N2(a) → 2 N(a), NiSi(111), Ni/Si termination
functional: optB88-vdW//rev-vdW-DF2
remark: not checked against measurements
reaction energy with each species adsorbed separately: -1.23 eV

atomic N adsorbed on fluorinated bixbyite In2O3(111), with 3.4 bridging F per nm², coverage 0.56 per nm²
functional: RPBE-D3//r2SCAN+rVV10
remark: not checked against measurements; the gap nearly closes, so it's sensitive to the cell and method; a bond of the surface opens
adsorbate binding energy E_b (more negative = stronger binding): -1.98 eV
adsorption energy referenced to half a gas-phase N2 molecule: 3.07 eV

β-Si3N4(0001) slab capped with 6.0 NH2/nm² and 6.0 NH/nm², etch step (*N)2SiF2 + HF(g) + MeOH(g) → (*N)SiF3 + *NH + CH3OH(g) (HF breaking the Si-N back bond, with MeOH as the proton's relay; once the site has reacted with 1 HF; the site also has a dative bond to *NH2), 1.50 nm² cell
functional: rev-vdW-DF2//r2SCAN+rVV10
remark: not checked against measurements; a better way to the gas may need less
desorption energy of the gas-phase product: 0.48 eV

gas-phase reaction Zr(nPr)Cl3 → ZrHCl3 + propene
functional: CCSD(T)//PBE0-D3(BJ)
remark: not checked against measurements; the saddle lies below the separated products
single-step enthalpy barrier at 298 K: 107.5 kJ/mol

amorphous GaZnO_x (Ga/Zn = 2/1), Ga atom (bonded to 4 O; 2.90 Å from the defect) at an O vacancy (charge +2; the missing O was bonded to 1 Ga and 2 Zn; nearest metals Ga at 1.9 Å, Zn at 2.9 Å, Ga at 2.9 Å, Zn at 3.0 Å and Zn at 3.1 Å)
functional: DFT-r2SCAN
remark: such values missed their lab check; a learned potential made the glass
gallium-71 quadrupolar coupling C_Q: -18.3 MHz
quadrupole asymmetry parameter η: 0.19

cubic BAs, carbon-on-arsenic substitution, charge -1, no free-carrier scattering, 1e20 defects/cm³
functional: r2SCAN + T-matrix and Boltzmann transport
remark: this method missed its lab check on dopants that give free carriers
lattice thermal conductivity at room temperature with defect scattering from the mass difference only: 228 W/(m K)
phonon thermal conductivity at room temperature with defect-induced force-constant changes but no mass difference: 348 W/(m K)

diamond cubic Si, substitutional zinc dopant, charge -1, spin 1/2, about Cs symmetry, nucleus: Si with 3 Si at 2.33 to 2.36 Å and 1 Zn at 2.36 Å, 3.87 Å from the atom with the most spin, mean of 2 alike
functional: DFT-HSE06
remark: the isotropic part lacks core polarization
²⁹Si HFC A_xx (principal value of smallest magnitude): -8.16 MHz
median-magnitude eigenvalue of A(²⁹Si): -8.78 MHz
²⁹Si A-tensor eigenvalue of greatest magnitude: -23.4 MHz

the reaction cyclo[CH(O)CHCHCHCHCHCHCH]* → cyclo[C(O)CHCHCHCHCHCHCH]* + H* on Cu(111)
functional: harmonic transition-state theory on rev-vdW-DF2
remark: this method missed its lab check on barriers
log10 of the rate constant of the forward reaction in s⁻¹ at 200 °C: 8.0
log10 of the rate constant of the forward reaction in s⁻¹ at 300 °C: 9.0
log10 of the rate constant of the forward reaction in s⁻¹ at 400 °C: 9.7
common logarithm of the rate constant of the back reaction in s⁻¹ per site, at 300 °C and unit coverages: 3.1